Computed values

diamond-cubic germanium, Pt_Ge defect, at the measured lattice, charge -1, spin 1/2, about Cs symmetry, nucleus: Ge with 1 Pt at 2.37 Å and 3 Ge at 2.40 to 2.49 Å, 2.37 Å from the atom with the most spin
functional: hybrid DFT (HSE06)
remark: sensitive to the k-mesh; rough, as it's sensitive to the k-mesh; the isotropic part lacks core polarization
isotropic hyperfine coupling A_iso of the ⁷³Ge nucleus: 9.53 MHz
uniaxial part (A∥ − A_iso)/2 of the Ge-73 hyperfine tensor: 0.50 MHz